compound	case	functional	remark	result
cyclo-C(CH2CH3)(SiH3)CHCHCHCH_ads at the Co/Si-terminated CoSi2(110) surface	-	rev-vdW-DF2	this method missed its lab check on binding energies	harmonic free energy of adsorption at 10 Pa (200 °C) -0.14 eV; harmonic free energy of adsorption at 10 Pa (300 °C) 0.17 eV; harmonic free energy of adsorption at 10 Pa (400 °C) 0.47 eV
rutile-type TiO2 with 1 substitutional Pb on the Ti sublattice and 1 vacancy on the O sublattice per 16-formula-unit cell	lowest-energy arrangement identified, zero stress, space group Cm (No. 8)	LDA	not checked against measurements; the rutile cell is partly reconstructed; the rutile cell can't hold a distortion that may lower it	calculated band gap 2.00 eV
bare Ru(0001)	reaction HfCpCl3 → Hf(C5H5)Cl2* + Cl* (HfCpCl3 = trichloro(cyclopentadienyl)hafnium) at a full inhibitor layer of aniline (bound by aniline → C6H6N* + ½ H2; 1.9 per nm²), less one molecule per cell,, 1.57 nm² cell	r2SCAN+rVV10	an unconfirmed saddle	Bader charge of the reacting Ru atom at the transition state 0.04 e; Bader charge of the reacting Hf atom at the transition state 2.02 e; Bader charge of the reacting Cl atom at the transition state -0.61 e
surface reaction IrF(ads) + H(ads) → Ir(ads) + HF(ads) on Ir(111)	-	rev-vdW-DF2	this method puts whole depositions too far uphill	reaction energy (each species adsorbed separately) 1.46 eV
gas-phase dissociative ionization e⁻ + SnH3(NEt2) → SnH2(NEt2) + H⁺ + 2 e⁻	-	B2GP-PLYP-D3(BJ)//ωB97X-D3(BJ)	not checked against measurements	thermochemical threshold energy at 0 K 16.49 eV
the reaction PH2* → PH* + H* on Ru/Si-terminated CsCl-type RuSi(110)	-	rev-vdW-DF2	this method missed its lab check	activation barrier from the adsorbed reactant 0.73 eV
the first transition state in the aqueous cleavage of the Si-N bond of Si(NH2)3-NH2 (a cluster model of silicon nitride) by two HF	3 further explicit waters, etchant at 1 mol/L, its parts already together, associative path; at this point: Si-F forms	ωB97M-V/SMD//B3LYP-D4	-	Si-N Wiberg bond order (bond to the leaving group) 0.52; intrinsic atomic orbital charge on the central Si 1.75 e; intrinsic atomic orbital charge on the leaving N -0.79 e; Si-F Wiberg bond order (forming bond) 0.19
interstitial In atom in amorphous hydrogenated silicon nitride, a-SiN:H, containing 20 at.% H	charge state 0, averaged over the lowest-energy site in each cell	r2SCAN	this method missed its lab check; the glass is a bond-switching model; the guest binds to a flaw of the glass in some cells	distance from In to its nearest atom 2.60 Å